DFT results

Ga$_3$Sn$_5$ (space group Pmmm)
functional: DFT-PBEsol
remark: doubtful: it relaxed to a cell whose proportions differ from the given one's by over 8%
DOS within ~0.2 eV of E$_F$: 0.428 states/eV per atom

Y$_3$In$_5$ (space group Cmmm)
functional: r2SCAN+SOC
DOS within ~0.2 eV of E$_F$: 0.458 states/eV per atom

SrIrPd (space group Imma)
functional: DFT-HSE06
DOS within ~0.2 eV of E$_F$: 0.357 states/eV per atom
Voigt–Reuss–Hill shear modulus: 48.54 GPa
Young's modulus E in the Hill approximation: 127.8 GPa
Poisson's ratio ν$_H$ in the Hill approximation: 0.316
polycrystalline longitudinal sound velocity: 4.066 km/s
shear sound speed (polycrystalline): 2.108 km/s

Mg$_2$ZrCu (space group I4/mmm)
functional: DFT (LDA)
DOS within ~0.2 eV of E$_F$: 0.496 states/eV per atom

Cu$_4$In$_2$Sn (space group R-3m), at 6 GPa
functional: DFT-r2SCAN
DOS within ~0.2 eV of E$_F$: 0.318 states/eV per atom

AgPt$_7$ (space group R-3m), at 7.5 GPa
functional: DFT-PBEsol
DOS within ~0.2 eV of E$_F$: 1.490 states/eV per atom

TiAg$_2$Al (space group P4/mmm)
functional: rMS-RPBEl
DOS within ~0.2 eV of E$_F$: 0.543 states/eV per atom
⟨v$_F$⟩: 5.399 10⁵ m/s
spin polarization near the Fermi level: 10.57 %
largest atomic spin magnetic moment: 0.867 μ_B

YS (space group F-43m)
functional: vdW-DF-cx
DOS within ~0.2 eV of E$_F$: 0.543 states/eV per atom
⟨v$_F$⟩: 5.403 10⁵ m/s

ordered Mg$_{1.5}$Zn$_{0.5}$Au (space group Cmmm), -3% uniaxial strain along [010]
functional: DFT-r2SCAN
remark: doubtful: the k-mesh, or the interpolation on it, may be too coarse
DOS within ~0.2 eV of E$_F$: 0.252 states/eV per atom

Zr$_4$AlN$_5$ (space group R-3m), on the lattice of Zr4CrN5
functional: DFT-PBEsol
DOS within ~0.2 eV of E$_F$: 0.224 states/eV per atom

Pt$_5$CuP (space group P4/mmm)
functional: SCAN
DOS within ~0.2 eV of E$_F$: 0.748 states/eV per atom

Ca$_2$Pd$_3$AgGa$_4$ (space group P-4m2), -1% biaxial strain in the (001) plane
functional: DFT-r2SCAN
DOS within ~0.2 eV of E$_F$: 0.474 states/eV per atom
half-trace of the in-plane stress tensor (compression negative): -0.595 GPa

TaCo$_6$Cu (space group P4/mmm), +1% uniaxial strain along [001]
functional: DFT-PBEsol
DOS within ~0.2 eV of E$_F$: 1.041 states/eV per atom
spin polarization near the Fermi level: -81.94 %
largest atomic spin magnetic moment: 1.706 μ_B
strain energy: 0.625 meV atom⁻¹
uniaxial stress σ (positive in tension): 1.853 GPa

MnCo$_3$Pd (space group Imm2), -2.4% biaxial strain in the (010) plane
functional: DFT-r2SCAN
DOS within ~0.2 eV of E$_F$: 0.764 states/eV per atom
spin polarization near the Fermi level: -57.00 %
largest atomic spin magnetic moment: 3.246 μ_B

RuNiCuAl$_2$ (space group P3m1), at 3 GPa
functional: DFT-r2SCAN
remark: doubtful: the average over energy may be far from the value at the Fermi level itself, and can even change the other way
DOS within ~0.2 eV of E$_F$: 0.394 states/eV per atom

TiTaIrNi$_5$ (space group Pmm2), -0.5% biaxial strain in the (010) plane
functional: DFT (LDA)
remark: doubtful: the average over energy may be far from the value at the Fermi level itself, and can even change the other way
DOS within ~0.2 eV of E$_F$: 0.385 states/eV per atom

Cu$_2$Au$_3$Ge (space group Cmmm)
functional: DFT-HSE06
remark: doubtful: it relaxed to a cell whose proportions differ from the given one's by over 8%
DOS within ~0.2 eV of E$_F$: 0.231 states/eV per atom

Zr$_2$Te (space group Cmcm), -3% biaxial strain in the (010) plane
functional: HSEsol+SOC
DOS within ~0.2 eV of E$_F$: 0.412 states/eV per atom

NiSn8 (space group P-62m)
functional: DFT-r2SCAN
DOS within ~0.2 eV of E$_F$: 0.426 states/eV per atom

Sc$_5$RhZn$_4$ (space group P4/mmm)
functional: DFT-r2SCAN
DOS within ~0.2 eV of E$_F$: 0.716 states/eV per atom

ordered IrGa$_{0.2}$Al$_{0.8}$ (space group P4/mmm)
functional: DFT-PBEsol
DOS within ~0.2 eV of E$_F$: 0.302 states/eV per atom

CuMo8 (space group I4/mmm)
functional: DFT-r2SCAN
DOS within ~0.2 eV of E$_F$: 0.740 states/eV per atom

Zn3Al4Ga (space group R-3m), +1.2% shear strain between [1-100] and [11-20]
functional: DFT-HSE06
DOS within ~0.2 eV of E$_F$: 0.266 states/eV per atom

AlPd6Te (space group P4/mmm), on the lattice of ScPd6Te
functional: DFT-r2SCAN
DOS within ~0.2 eV of E$_F$: 0.558 states/eV per atom
Voigt–Reuss–Hill shear modulus: 35.39 GPa
Young's modulus E in the Hill approximation: 97.29 GPa
second-order elastic constant C$_{11}$: 170.9 GPa
second-order elastic constant C$_{12}$: 114.1 GPa
second-order elastic constant C$_{13}$: 108.7 GPa